{"compound": "lutetium oxyselenide", "space_group": "P6_3/mmc, #194", "system": "(11-20) surface plane, 3.7 Å film", "method": "vdW-DF-cx", "E_vac − E_VBM [eV]": 5.7}
{"compound": "In6GaAs7", "space_group": "R3m", "method": "BEEF-vdW", "formation enthalpy [eV/atom]": -0.2}
{"compound": "CdMg2O7Zn4", "space_group": "R3m, #160", "method": "hybrid DFT (HSE06)", "theoretical largest spacing between adjacent energy levels near the Fermi level [eV]": 2.125, "theoretical energy gap between occupied and unoccupied states [eV]": 2.125}
{"compound": "As2La8NPS3", "space_group": "C2/m, #12", "method": "DFT (r2SCAN)", "mean atomic volume [Å3/atom]": 28}
{"compound": "HfMoNb2", "space_group": "P4/mmm, #123", "system": "(110) surface plane, 6.8 Å film", "method": "TM", "remark": "doubtful: it includes the strain energy of another functional's geometry", "surface energy [J m-2]": 2.5}
{"compound": "Pt2NiCu3", "space_group": "C2/m", "system": "(100) surface, 11.7 Å film", "method": "vdW-DF-C09", "remark": "doubtful: the average over energy may be far from the value at the Fermi level itself, and can even change the other way", "mean density of states in a window of roughly ±0.2 eV centred on EF [states/eV per atom]": 0.728}
{"compound": "Hf3InN", "space_group": "Cmcm", "system": "neutral Hf vacancy (15-fold site), 30-atom cell", "method": "DFT (r2SCAN)", "mean radial shift ⟨Δr⟩ of the defect's first neighbours (negative if inward) [angstrom]": 0.061, "maximum host-atom displacement [angstrom]": 0.099}
{"compound": "V2W7", "space_group": "P-3m1, #164", "system": "(10-10) surface plane, 11.4 Å film", "method": "DFT (PBEsol)", "mean density of states in a window of roughly ±0.2 eV centred on EF [states/eV per atom]": 0.668}